Computed values

formula; symmetry; system; functional; remark; result
As4S3Se3; -; sheet, -1% biaxial strain in its plane; PBE; doubtful; ionization potential (IP) 5.16 eV
Sn2LaTaO6; No. 12; -; PBEsol; -; "unit cell dimension a 9.855 angstrom; cell parameter along the b axis 5.692 angstrom; c-axis length 6.527 angstrom; ρ 7.078 g/cm3; ⟨dNN⟩ 2.080 angstrom; cell angle beta (conventional cell) 123.1 deg"
Y6ScGaN8; C2/m; +0.5% uniaxial strain along [001]; PBE; -; effective mass of electrons 0.22 m0
Pb4SnS3Te2; I4mm; +3% biaxial strain in the (001) plane; PBEsol; doubtful: the gap is so narrow that the bands may be crossed or inverted; calculated bandgap energy 0.13 eV